DFT results

harmonic transition-state theory on optB88-vdW//rev-vdW-DF2 gives the reaction H2* → 2 H* on Rh(111) precovered with 2.5 MeCp per nm² (lateral cell area: 1.57 nm²) (remark: the same calculation in rev-vdW-DF2 missed its lab check on clean surfaces' barriers; no saddle, as the path falls straight to the products) a log10 of the backward rate constant in s⁻¹ (300 °C, per site at unit coverages) of 7.1.
harmonic transition-state theory on rev-vdW-DF2 predicts that the reaction Ru(PhEt)* + O* → Ru(cyclo[C(CHCH3)CHCHCHCHCH])* + OH* on Ru(10-11) (PhEt: ethylbenzene) (remark: this method missed its lab check on barriers; an adsorbate's ring lies on the surface, and has nearly left its metal; the barrier may be too low, as DFT didn't follow the whole path) has a log10 of the backward rate constant in s⁻¹ (300 °C, per site at unit coverages) of 0.6.
harmonic transition-state theory on optB88-vdW//rev-vdW-DF2 gives the reaction SiH2I2* → SiH2I* + I* on Ni-terminated δ-Ni2Si(100) (axes b < a < c) precovered with 22.9 Ni per nm² (1.05 nm² cell) (remark: the same calculation in rev-vdW-DF2 missed its lab check on clean surfaces' barriers; an adsorbed state may be short-lived; the saddle is mainly another motion than the bond's breaking; further bonds break past the saddle) a log10 of the backward rate constant in s⁻¹ (300 °C, per site at unit coverages) of -8.5.
harmonic transition-state theory on RPBE//rev-vdW-DF2 gives the reaction Si2H6* → 2 SiH3* on Ni/Si-terminated NiSi(111) precovered with 6.9 Cl per nm² (lateral cell area: 1.16 nm²) (remark: the surface itself rearranges; the layer rearranges into a higher form than its reference, and a lower one may exist; only an estimate, as no saddle converged) a log10 of the backward rate constant in s⁻¹ (300 °C, per site at unit coverages) of -2.4 and a log10 of the reaction probability per collision from the gas (300 °C, if the layer doesn't block it) of -24.6.
harmonic transition-state theory on RPBE//rev-vdW-DF2 predicts that the reaction H2O* → OH* + H* on Si-terminated IrSi(011) (axes b < a < c) precovered with 5.1 OH per nm² (lateral cell area: 1.57 nm²) (remark: the layer rearranges into a higher form than its reference, and a lower one may exist) has a log10 of the backward rate constant in s⁻¹ (300 °C, per site at unit coverages) of 5.7.
harmonic transition-state theory on r²SCAN+rVV10//rev-vdW-DF2 gives Cl loss from WOCl4* to give WOCl3* and Cl* on the Si-terminated (112) facet of tetragonal-phase WSi2 already carrying 12.1 O adatoms per nm² (lateral cell area: 1.24 nm²) (remark: the same calculation in rev-vdW-DF2 missed its lab check on clean surfaces' barriers; the surface itself rearranges; the layer rearranges into a higher form than its reference, and a lower one may exist; an adsorbed state may be short-lived; the barrier may be far too high, as the path may not begin at the reactant's lowest pose; may include a further rebuilding of the surface; a lower path, on which other bonds change too, may exist) a log10 of the backward rate constant in s⁻¹ (300 °C, per site at unit coverages) of 2.2.
harmonic transition-state theory on RPBE//rev-vdW-DF2 gives the bond-breaking step CH3CH2I* → C2H5* + iodine adatom on molybdenum (110) with a preadsorbed (CH3)3CN density of 2.9 nm⁻² (lateral cell area: 1.75 nm²) a log10 of the backward rate constant in s⁻¹ (300 °C, per site at unit coverages) of -3.3.
harmonic transition-state theory on optB88-vdW//rev-vdW-DF2 gives HCOOH* + F* → HCOO* + HF* over Ir(211) at an F precoverage of 12.8 per nm² (lateral cell area: 1.09 nm²) (remark: the same calculation in rev-vdW-DF2 missed its lab check on clean surfaces' barriers; the layer rearranges into a higher form than its reference, and a lower one may exist; an adsorbed state may be short-lived) a log10 of the backward rate constant in s⁻¹ (300 °C, per site at unit coverages) of 7.4.
harmonic transition-state theory on rev-vdW-DF2 gives the reaction Pt(MeCp)(CH3)3* → Pt(cyclo[C(CH2)CHCHCHCH])(CH3)3* + H* on Pt(111) (remark: this method missed its lab check on barriers; an adsorbate's ring lies on the surface, and has nearly left its metal) a log10 of the backward rate constant in s⁻¹ (300 °C, per site at unit coverages) of -3.5.
harmonic transition-state theory on RPBE//rev-vdW-DF2 predicts that the step in which adsorbed Al(C2H5)3 and adsorbed RuCl4 react to give adsorbed Al(C2H5)3Cl and adsorbed RuCl3 on Al/Ru-terminated RuAl(110) (remark: a bond is so stretched that an adsorbate may be little more than its pieces; close to its periodic image, so may depend on the cell's size; the path's real top is probably higher; only an estimate, as no saddle converged; further bonds break past the saddle) has a log10 of the backward rate constant in s⁻¹ (300 °C, per site at unit coverages) of -0.5.
harmonic transition-state theory on rev-vdW-DF2 gives the reaction Rh(Me-amd)(CO)* → Rh(Me-amd)* + CO* on Si-terminated MnP-type RhSi(011) (axes b < a < c) precovered with 15.2 Si per nm² (1.58 nm² cell, Me-amd: N,N'-dimethylacetamidinate) (remark: this method missed its lab check on clean surfaces' barriers; the surface itself rearranges; the barrier may be far too high, as the path may not begin at the reactant's lowest pose) a log10 of the backward rate constant in s⁻¹ (300 °C, per site at unit coverages) of 11.0.
harmonic transition-state theory on r²SCAN+rVV10//rev-vdW-DF2 predicts that the surface reaction AlH(CH3)2Cl* → Al(CH3)2Cl* + H* over θ-CuAl2(101) (Al/Cu termination) (remark: the same calculation in rev-vdW-DF2 missed its lab check on barriers; no saddle was found on the path) has a log10 of the backward rate constant in s⁻¹ (300 °C, per site at unit coverages) of 8.5.
harmonic transition-state theory on optB88-vdW//rev-vdW-DF2 predicts that the reaction SiI3OCH(CH3)2* → CH3CH(CH3)O* + SiI3* on Si/Ti-terminated C54-TiSi2(131) (axes a < b < c) (remark: the same calculation in rev-vdW-DF2 missed its lab check on barriers; it probably has a faster way to split) has a log10 of the backward rate constant in s⁻¹ (300 °C, per site at unit coverages) of -0.3 and a log10 of the reaction probability per collision from the gas (300 °C) of 0.0.
harmonic transition-state theory on rev-vdW-DF2 gives the reaction SiH2Cl2* → SiHCl2* + H* on Co/Si-terminated CoSi(100) precovered with 1.9 (EtCp) per nm² (1.56 nm² cell) (remark: this method missed its lab check on clean surfaces' barriers) a log10 of the backward rate constant in s⁻¹ (300 °C, per site at unit coverages) of 12.4 and a log10 of the reaction probability per collision from the gas (300 °C, if the layer doesn't block it) of 0.0.
harmonic transition-state theory on rev-vdW-DF2 gives the reaction CN* → C* + N* on Ru/Si-terminated CsCl-type RuSi(110) precovered with 14.4 Si per nm² (lateral cell area: 0.97 nm²) (remark: this method missed its lab check on clean surfaces' barriers; the surface itself rearranges; only an estimate, as no saddle converged) a log10 of the backward rate constant in s⁻¹ (300 °C, per site at unit coverages) of -10.8.
harmonic transition-state theory on RPBE//rev-vdW-DF2 predicts that CH3C(O)CC(CH3)O loss from surface-bound Co(CH3C(O)CC(CH3)O), with both fragments remaining adsorbed, on Co/Si-terminated CoSi2(110) (remark: the surface itself rearranges; the barrier may be too low, as DFT didn't follow the whole path) has a log10 of the backward rate constant in s⁻¹ (300 °C, per site at unit coverages) of 8.1.